Calculated properties

## hydrogenated amorphous SiC with 42 atomic percent hydrogen (simulated as Si40C44H60), reaction Si-CH3 + NH3 → Si-NH2 + CH4 of one molecule with one Si-CH3 bond, at a representative 1.89 Å Si–C bond, with the attacked Si coordinated by 4 C, and the leaving C by 3 H and 1 Si at 111°, 111° and 112° to that bond
r2SCAN+rVV10 results
remark: not checked against measurements; the glass is a bond-switching model
reactant complex energy with respect to the isolated molecule and the empty glass: 0.43 eV

## Mn substitutional at the Zr site of freestanding single-layer 1T-ZrS2
r2SCAN+rVV10 with spin–orbit coupling results
remark: such values missed their lab check
(0/+2) charge transition level above the VBM: -0.30 eV
(0/+2) charge transition level below the CBM: 1.80 eV
(+2/0) charge transition level relative to the vacuum level: -7.06 eV

## Si(100)-(2×1):Br with one Br per dimer atom, etch step (*Si)2(*SiBr)SiBr + HF(g) → (*Si)2(*SiBr)SiF + HBr(g) (HF replacing Br), supercell cross-section 1.18 nm²
HSE06-D3(BJ)//r2SCAN+rVV10 with a ωB97M-V cluster correction results
remark: not checked against measurements
adsorption energy ΔE_ads of the unreacted species (more negative = more strongly bound): -0.14 eV
ΔE (separated reactants → separated products): -0.06 eV
ΔE_rxn from isolated reactants to adsorbed products (before desorption): -0.28 eV
desorption energy E_des of the volatile product: 0.23 eV

## 3C polytype of SiC (F-43m) in which gallium substitutes for 1.56% of the carbon atoms (7.6×10²⁰ dopants per cm³), without spin-orbit coupling, periodic arrangement of neutral dopant atoms, undoped bulk r2SCAN cell dimensions
TASK on r2SCAN geometries results
remark: not checked against measurements
computed mean energy of the majority-spin Ga p level in the gap (above the valence band edge): 0.95 eV
computed bottom of the majority-spin Ga p level in the gap (above the valence band edge): 0.58 eV
computed top of the majority-spin Ga p level in the gap (above the valence band edge): 1.22 eV
fractional occupation of the in-gap Ga p level in the majority spin channel: 100 %
share on Ga of the majority-spin Ga p level in the gap: 30 %